Calculated properties

At the DFT-r2SCAN level, Zr3Ru2 (P4/mmm) shows a colour CIELAB (L*) of 78, a colour CIELAB (a*) of 1, a colour CIELAB (b*) of 2 and a colour CIELAB (C*) of 3.
According to r2SCAN+rVV10, K3BrF2 (Immm) has a distance to the next valence band of 0.26 eV.
At the DFT-r2SCAN level, La2Al7 (P-3m1) shows an absorption of a small sphere in water (400 to 700 nm) of 11 μm²/μm³ and an absorption of a small sphere in water (700 to 1350 nm) of 3.6 μm²/μm³.
According to DFT-r2SCAN, Mg3Ti2Al18 (Fd-3m) has a field gradient Vzz (Ti) of -2.22 ×10²¹ V/m², a field gradient's asymmetry (Ti) of 0.00, a quadrupole coupling size (Ti) of 13.2 MHz and a highest NQR line (Ti) of 2.83 MHz.
According to DFT-r2SCAN, Zr3IrAl3Si2 (P-62m) has a resistivity times mean free path along worst axis of 39.0 ×10⁻¹⁶ Ω m².
According to DFT-r2SCAN, Ba8Ge2P (C2/m) has a log moment slope with log volume of 0.97 and a hydrostatic bulk modulus of 15.4 GPa.
According to DFT-r2SCAN, TiNi2ZnAl4 (I4/mmm) has an interband ε2 (0.5 eV) of 39, an interband ε2 (0.75 eV) of 39, an interband ε2 (1 eV) of 25, an interband ε2 (1.25 eV) of 24, an interband ε2 (1.5 eV) of 22 and an interband ε2 (2 eV) of 18.
According to r2SCAN with spin–orbit coupling, CaMgVF6 (P-31c) has a magnetic anisotropy constant of 0.039 MJ/m³, a magnetic anisotropy energy of 0.028 meV per magnetic atom and a spin magnetisation of 0.30 T.
At the DFT-r2SCAN level, SrY2RhO6 (P21/c) shows a volume of 14 Å³/atom.
According to r2SCAN+U, Rb3CeNb2O8 (P-3m1) has a nearest neighbours (Nb–O) of 1.79 Å, a nearest neighbours (Ce–O) of 2.39 Å and a nearest neighbours (Rb–O) of 2.64 Å.
At the DFT-r2SCAN level, Sr2IrPdAl4 (Amm2) shows a bulk modulus of 61 GPa.
At the r2SCAN+rVV10 shifted to the HSE06 gap level, C16H20O3 (P-1) shows a refractive index at 589 nm (at 26° from b) of 1.56, a refractive index at 589 nm (at 30° from a) of 1.85 and a refractive index at 589 nm (at 16° from c) of 2.15.
According to DFT-r2SCAN, Ba2Pd5Ag5 (Pmmm) has a plasma frequency of 3.88 eV, a rms Fermi velocity of 7.44 ×10⁵ m/s, a resistivity times mean free path of 25.1 ×10⁻¹⁶ Ω m², a lowest plasma frequency of 3.33 eV, a highest plasma frequency of 4.78 eV and a resistivity times mean free path along best axis of 18.2 ×10⁻¹⁶ Ω m².
At the DFT-r2SCAN level, VFeCoIr (Pmmm) shows a net moment of 0.7 μB/atom.
At the DFT-r2SCAN level, Y5Cu2Ag (I4/mcm) shows a resistivity times mean free path along worst axis of 29.0 ×10⁻¹⁶ Ω m² and a spin polarisation of current of -22 %.
According to DFT-HSE06, C12H10N2O3 (P-1) has a calculated least direct gap of 3.00 eV and a calculated band gap with spin-orbit coupling of 2.96 eV.
According to DFT-r2SCAN, Hf2GaBi3 (P-4m2) has a reflectance (450 nm) of 50 %, a reflectance (550 nm) of 51 %, a reflectance (633 nm) of 48 % and a reflectance (650 nm) of 48 %.
At the DFT-r2SCAN level, Ta4Co5Sb5 (I-4) shows a bulk over shear modulus of 1.81, a longitudinal sound speed of 5.11 km/s, a transverse sound speed of 2.88 km/s, a mean sound speed of 3.21 km/s, a Debye temperature of 363 K and a minimum lattice thermal conductivity of 0.88 W/(m K).
At the DFT-r2SCAN level, CoGe2 (Pnnm) shows a field gradient Vzz (Co) of -3.82 ×10²¹ V/m², a field gradient's asymmetry (Co) of 0.25, a quadrupole coupling size (Co) of 38.8 MHz, a highest NQR line (Co) of 8.26 MHz, a field gradient Vzz (Ge) of -17.2 ×10²¹ V/m² and a field gradient's asymmetry (Ge) of 0.58.
At the DFT-HSE06 level, C6H5O3PSn (Cc) shows a calculated band gap of 4.6 eV.
At the DFT-r2SCAN level, CaNi3Zn2 (P6/mmm) shows a states at the Fermi level per eV per atom of its element (Ca 3d) of 0.27, a states at the Fermi level per eV per atom of its element (Ni 3d) of 0.62 and a states at the Fermi level per eV per atom of its element (Zn 3d) of 0.013.
According to DFT-r2SCAN, La2Pd4InSn3 (P-4m2) has a mean Bader basin volume (La) of 23.6 Å³, a mean Bader basin volume (Pd) of 22.8 Å³, a mean Bader basin volume (In) of 21.0 Å³ and a mean Bader basin volume (Sn) of 22.7 Å³.
At the DFT-HSE06 level, LaScMgGe2 (I-4m2) shows a calculated band gap of 0.0 eV.
At the DFT-r2SCAN level, TiFeNiIr (Pmmm) shows a bulk modulus of 212 GPa.
According to DFT-r2SCAN, NiCuZnGa (F-43m) has a colour CIELAB (L*) of 66, a colour CIELAB (a*) of 16, a colour CIELAB (b*) of -16 and a colour CIELAB (C*) of 23.
At the DFT-r2SCAN level, Sr4InP (C2/c) shows an energy of formation of -0.7 eV/atom.
At the DFT-r2SCAN level, MgHgZnF6 (P-31c) shows a distance to the next valence band of 0.00 eV.
According to r2SCAN+rVV10, Cu2C3N3H5I2 (P-1) has a mean Bader basin volume (Cu) of 14.2 Å³, a mean Bader basin volume (C) of 10.5 Å³, a mean Bader basin volume (N) of 10.8 Å³, a mean Bader basin volume (H) of 6.6 Å³ and a mean Bader basin volume (I) of 44.5 Å³.
According to DFT-r2SCAN, ZrCu4Si2 (P42/mnm) has a unscreened plasma energy of free electrons of 3.98 eV, a lowest plasmon of 17.31 eV, a plasmonic quality −ε1/ε2 at 633 nm of 0.00, a sunlight absorbed by an opaque piece of 43 %, a daylight through a 10 nm film of 29 % and a width of hyperbolic range of 0.00 eV.
At the DFT-r2SCAN level, Hf2Ni3Ag (P4mm) shows a states at the Fermi level of 0.39 per eV per atom.
At the r2SCAN+rVV10 level, KICl4 (I4/mcm) shows an electron mass (in the ab plane) of 1.7 m_e and an electron mass (along c) of 0.60 m_e.
According to DFT-r2SCAN, ZrCo4Al (F-43m) has a unscreened plasma energy of free electrons of 3.26 eV, a lowest plasmon of 16.55 eV, a plasmonic quality −ε1/ε2 at 633 nm of 0.16, a sunlight absorbed by an opaque piece of 39 %, a daylight through a 10 nm film of 21 % and a mean interband ε2 from 800 to 2500 nm of 51.